First-principles data

At the PET-MAD-S 1.6 (machine-learned potential) level, ZrSi2-type hafnium digermanide (-0.75% equibiaxial strain in (001)) shows an E(ε) − E(0) of 1.162 meV per atom and a mean biaxial stress (tension positive) of -1.383 GPa. At the HSE06 level, tetragonal Ag4BC in P4/mmm, no. 123 shows a density of states within about 0.2 eV of the Fermi energy of 0.401 states/eV per atom. At the HISS level, CaAg2 in Imma shows a density of states within about 0.2 eV of the Fermi energy of 0.318 states/eV per atom. According to MEAM (force field), tetragonal Fe3CoMn2 in P4/mmm, no. 123 has a lowest Γ-point phonon frequency excluding acoustic modes (imaginary reported as negative) of 74.09 cm⁻¹.